First-principles data

Crystal & System & Method & Remark & ⁶⁷Zn quadrupolar coupling constant C_Q [MHz] & Quadrupolar asymmetry \\
\hline
amorphous In-Zn oxide (In:Zn = 2:1) & Zn atom (bonded to 4 O; 3.46 Å from the defect) at interstitial H (charge -1; as H on metal; nearest metals Zn at 1.7 Å, In at 1.9 Å, Zn at 2.8 Å, Zn at 3.0 Å and Zn at 3.4 Å) & DFT (r2SCAN) & such values missed their lab check; a learned potential made the glass; usually not the lowest form at this charge; includes a lasting rearrangement of the glass & -25.7 & 0.14 \\